r2SCAN+rVV10 on r2SCAN geometries run on cubic Si (silicon) (Fd3̄m, no. 227), (100) cleavage with Sb replacing Si atoms at the fracture plane, 1.69 Sb per nm² or 1 per 4 primitive cells of the plane, neutral cell, cut between atomic planes 1.36 Å apart (remark: not checked against measurements) finished: change in relaxed cleavage energy per antimony atom (energy of segregation from the crystal to the cleaved surface, negative means embrittlement) = -2.03 eV, relative change in relaxed work of separation with respect to the pure crystal = -17.1 %, relaxed W_sep (total for the two surfaces) = 2.65 J/m²